MoN (molybdenum mononitride) [Pnma], bromine at an interstitial site, Br_N plus the kicked-out N atom, p_HBr = p_H2 = 1 bar, competing compounds not considered
functional: r2SCAN+rVV10 on rescaled r2SCAN geometries
remark: not checked against measurements; the defect's cell may have distorted, which slightly raises its energy; the small cell strains the interstitial, raising its energy
base-10 logarithm of the solid solubility of bromine at 100 °C in atoms per matrix atom: -119.8
base-10 logarithm of the solid solubility of bromine at 400 °C in atoms per matrix atom: -68.9
base-10 logarithm of the solid solubility of bromine at 800 °C in atoms per matrix atom: -45.2